optB86b-vdW on r²SCAN geometries run on C1 W2 (P3̄1m), Ni in solid solution, rich limits from the elemental reference phases or the onset of spontaneous vacancy formation, neglecting secondary compound phases (remark: the same calculation in r2SCAN missed its lab check) finished: Q (V_W mechanism, equilibrium, W-rich, from the most stable site) = 4.18 eV, activation energy for W-vacancy-mediated diffusion at equilibrium under C-rich conditions, referenced to the most stable site = 4.10 eV